{"compound": "BaSr2Mg3O6", "space_group": "C2, no. 5", "method": "DFT (PBEsol)", "E_f [eV/atom]": -2.6}
{"compound": "Au2SnBi", "space_group": "P-6m2, no. 187", "system": "ordered, space group P-6m2, 50% unlike pairs", "method": "DFT (PBEsol)", "E_f [eV/atom]": -0.1}
{"compound": "Fr2Ni2Br3Cl3", "space_group": "R-3m", "method": "DFT (PBEsol)", "remark": "doubtful", "E_f [eV/atom]": -1.0}
{"compound": "zinc blende ZnS", "measured": "formation enthalpy -203 kJ/mol (zinc blende, 298 K)", "method": "PET-OMAD-S (machine-learned potential)", "E_f [eV/atom]": -0.8}
{"compound": "MnRh2Ge4", "space_group": "P4/mmm, no. 123", "method": "HSE06 hybrid DFT", "E_f [eV/atom]": -0.1}
{"compound": "Li2GeBr4", "space_group": "I4/mmm, no. 139", "method": "MS0", "E_f [eV/atom]": -1.0}
{"compound": "Pb4CdS3Se2", "space_group": "I4/mmm, no. 139", "method": "DFT (PBEsol)", "E_f [eV/atom]": -0.5}
{"compound": "AgCu2Al", "space_group": "P4/mmm, no. 123", "method": "DFT-LDA", "E_f [eV/atom]": -0.1}
{"compound": "SnZrMoSe6", "space_group": "P3m1, no. 156", "method": "HSE06 hybrid DFT", "remark": "doubtful: it includes the strain energy of another functional's geometry", "E_f [eV/atom]": -0.7}
{"compound": "NaAcPb2S4", "space_group": "Cmme, no. 67", "method": "PET-OMat-S+D3(BJ) (machine-learned potential)", "E_f [eV/atom]": -1.2}
{"compound": "BaPt4O8", "space_group": "R-3m, no. 166", "method": "SCAN", "remark": "doubtful: it includes the strain energy of another functional's geometry", "E_f [eV/atom]": -0.9}
{"compound": "Ce2GeCl2", "space_group": "P-3m1, no. 164", "method": "HSE06+D3(BJ)", "remark": "doubtful: it includes the strain energy of another functional's geometry", "E_f [eV/atom]": -2.0}
{"compound": "AuAlSe2", "space_group": "I-42d, no. 122", "method": "DFT (PBEsol)", "E_f [eV/atom]": -0.4}
{"compound": "TaPt6Ge", "space_group": "P4/mmm, no. 123", "method": "r2SCAN meta-GGA", "E_f [eV/atom]": -0.5}
{"compound": "NaCaTlSi", "space_group": "F-43m, no. 216", "method": "r2SCAN meta-GGA", "E_f [eV/atom]": -0.2}
{"compound": "Pd2AgS4", "space_group": "P2/m, no. 10", "method": "r2SCAN meta-GGA", "E_f [eV/atom]": -0.3}